Computed values

1. LaRhSr in R-3m: r2SCAN+rVV10 lightness (L*) 73, color coordinate a* -3, b* -2, metric chroma C*_ab 3
2. Ag2AuS4Sn in I-42m: DFT (r2SCAN) lightness (L*) 54, color coordinate a* 1, b* 8, metric chroma C*_ab 8
3. AuBa3Ge2In3 in P-62m: DFT (r2SCAN) lightness (L*) 80, color coordinate a* 5, b* -2, metric chroma C*_ab 5
4. AgGa9In2 in P4/mmm: DFT (r2SCAN) lightness (L*) 95, color coordinate a* -1, b* 0.00, metric chroma C*_ab 1
5. CaZr3Rh4 in R-3m: DFT (r2SCAN) lightness (L*) 72, color coordinate a* 3, b* 6, metric chroma C*_ab 6
6. AsGeS2Sc4 in P2/m: DFT (r2SCAN) lightness (L*) 69, color coordinate a* -1, b* 4, metric chroma C*_ab 4
7. Al4Fe3Mn in P4/mmm: DFT (r2SCAN) lightness (L*) 76, color coordinate a* 2, b* 2, metric chroma C*_ab 2
8. B14Ho4Ni in P4/mnc: DFT (r2SCAN) lightness (L*) 73, color coordinate a* -2, b* 11, metric chroma C*_ab 11
9. Se2SnV in P-6m2: DFT (r2SCAN) lightness (L*) 73, color coordinate a* 4, b* 5, metric chroma C*_ab 7
10. In3Mg3Sn in P6_3/m: DFT (r2SCAN) lightness (L*) 96, color coordinate a* 0.00, b* 0.00, metric chroma C*_ab 0.00
11. Y4Cu3Bi8 in P-4m2: r2SCAN+rVV10 lightness (L*) 76, color coordinate a* 2, b* -3, metric chroma C*_ab 3
12. CrHf2Zn in P4/mmm: DFT (r2SCAN) lightness (L*) 76, color coordinate a* 2, b* 0.00, metric chroma C*_ab 2
13. B4LaRu in Pbam: DFT (r2SCAN) lightness (L*) 72, color coordinate a* -1, b* 1, metric chroma C*_ab 1
14. BaCuPd in P-6m2: DFT (r2SCAN) lightness (L*) 72, color coordinate a* -2, b* -3, metric chroma C*_ab 3
15. MgNZr3 in C2/m: DFT (r2SCAN) lightness (L*) 78, color coordinate a* 0.00, b* 2, metric chroma C*_ab 2
16. Mg4Ru5P2 in Pbam: DFT (r2SCAN) lightness (L*) 73, color coordinate a* -1, b* 3, metric chroma C*_ab 3
17. FeGaY2 in P4/mmm: DFT (r2SCAN) lightness (L*) 76, color coordinate a* -1, b* 0.00, metric chroma C*_ab 1
18. Cu2Ag5 in C2/m: DFT (r2SCAN) lightness (L*) 92, color coordinate a* 2, b* 15, metric chroma C*_ab 15
19. Be3Pt4Ta in P4/mmm: DFT (r2SCAN) lightness (L*) 79, color coordinate a* 1, b* 3, metric chroma C*_ab 3
20. CoIr in I4_1/amd: DFT (r2SCAN) lightness (L*) 85, color coordinate a* -1, b* -5, metric chroma C*_ab 5
21. Cd4CuLa2Ni in Amm2: DFT (r2SCAN) lightness (L*) 83, color coordinate a* -2, b* 4, metric chroma C*_ab 5
22. GeIn7Sr2 in P-4m2: DFT (r2SCAN) lightness (L*) 80, color coordinate a* 2, b* -8, metric chroma C*_ab 8
23. Ag5Au6Zn in C2/m: DFT (r2SCAN) lightness (L*) 93, color coordinate a* -6, b* 35, metric chroma C*_ab 35
24. Ga4PtRhY2 in Amm2: DFT (r2SCAN) lightness (L*) 77, color coordinate a* 2, b* 5, metric chroma C*_ab 6